Calculated properties

compound & system & functional & remark & lattice relaxation energy in charge state -2, starting from the relaxed structure of charge state -1 [eV] & dimensionless Huang–Rhys coupling constant S for the defect relaxing in charge state -2 from its charge -1 geometry \\
\hline
baddeleyite-type HfO$_2$ & interstitial B atom, spin magnetic moments of 0 and 1 μB in charge states -1 and -2, respectively & DFT (r2SCAN) & one charge is never the lowest (negative U); from an extrapolated curve; such values missed their lab check & 1.40 & 39 \\